Relaxed structures from a DFT study of the reaction SiH3Cl* → SiH2Cl* + H* on Si-terminated tetragonal MoSi2(112) precovered with 9.7 CO per nm²

They can include metastable forms and reference structures, such as a clean host or a free molecule. Learned potentials proposed many of the starting structures, and made any amorphous part.

A slab (C12Mo24O12Si60), relaxed in rev-vdW-DF2 with the first 48 atoms held:
108
Lattice="12.8556 0 0 -3.222 9.6417 0 0 0 27.5" pbc="T T F"
Si 3.178 3.18 6
Si 9.606 3.18 6
Si -0.039 6.394 6
Si 6.389 6.394 6
Si 3.172 9.608 6
Si 9.6 9.608 6
Si 5.609 2.397 6.673
Si 12.036 2.397 6.673
Si 2.392 5.611 6.673
Si 8.82 5.611 6.673
Si -0.825 8.825 6.673
Si 5.603 8.825 6.673
Mo 1.581 1.583 7.321
Mo 8.009 1.583 7.321
Mo 4.793 4.797 7.321
Mo 11.22 4.797 7.321
Mo 1.576 8.011 7.321
Mo 8.004 8.011 7.321
Si 3.982 0.769 7.968
Si 10.41 0.769 7.968
Si 0.765 3.983 7.968
Si 7.193 3.983 7.968
Si 3.977 7.197 7.968
Si 10.404 7.197 7.968
Si 3.196 3.199 8.641
Si 9.624 3.199 8.641
Si -0.02 6.413 8.641
Si 6.407 6.413 8.641
Si 3.191 9.627 8.641
Si 9.619 9.627 8.641
Mo 5.597 2.385 9.289
Mo 12.024 2.385 9.289
Mo 2.38 5.599 9.289
Mo 8.808 5.599 9.289
Mo -0.836 8.813 9.289
Mo 5.591 8.813 9.289
Si 1.57 1.571 9.937
Si 7.997 1.571 9.937
Si 4.781 4.785 9.937
Si 11.209 4.785 9.937
Si 1.564 7.999 9.937
Si 7.992 7.999 9.937
Si 4 0.787 10.609
Si 10.428 0.787 10.609
Si 0.784 4.001 10.609
Si 7.212 4.001 10.609
Si 3.995 7.215 10.609
Si 10.423 7.215 10.609
Mo 12.834 0.009 11.288
Mo 3.186 3.188 11.322
Mo 9.593 3.152 11.274
Mo -0.054 6.393 11.317
Mo 6.402 6.411 11.298
Mo 3.173 9.609 11.327
Si 12.03 2.417 11.844
Si 8.903 5.518 11.818
Si 2.37 5.587 11.839
Si 5.59 2.405 11.937
Si -0.843 8.787 11.912
Si 5.553 8.834 11.902
Si 7.995 8.225 12.41
Si 1.572 1.586 12.632
Si 8.025 1.602 12.631
Si 4.809 4.844 12.604
Si 1.486 7.989 12.717
Si 11.147 4.792 12.825
Mo 10.323 7.241 13.249
Mo 4.026 0.802 13.325
Mo 0.865 3.967 13.348
Mo 7.184 4.057 13.338
Mo 10.46 0.874 13.354
Mo 4.027 7.24 13.395
Si 7.822 6.407 13.789
Si 3.174 9.631 13.829
Si 12.797 0.05 13.881
Si 3.163 3.183 13.966
Si 9.412 3.161 14.056
Si -0.108 6.476 14.056
Si 11.736 2.881 14.374
Si 2.146 5.888 14.392
Si 6.236 8.255 14.373
Si -1.088 9.082 14.509
Si 5.584 2.524 14.584
Si 5.487 5.784 14.928
C 1.003 3.196 15.192
C 9.874 6.911 15.187
C 4.02 0.692 15.34
C 7.449 4.116 15.338
C 3.605 7.852 15.258
C 10.298 0.666 15.38
C 6.804 1.259 15.369
C 4.279 3.575 15.363
C -0.358 7.699 15.725
C 10.504 3.472 15.759
O 4.613 4.758 15.97
C 6.281 7.238 16.087
O 7.499 1.118 16.326
O 1.127 2.729 16.264
C 2.065 5.613 16.253
O 9.646 6.811 16.323
O 3.406 8.058 16.396
O 4.089 0.635 16.503
O 10.36 0.617 16.537
O 7.603 4.143 16.491
O 10.489 4.087 16.772
O -0.256 7.488 16.884
O 6.696 7.316 17.195
O 1.906 5.449 17.372
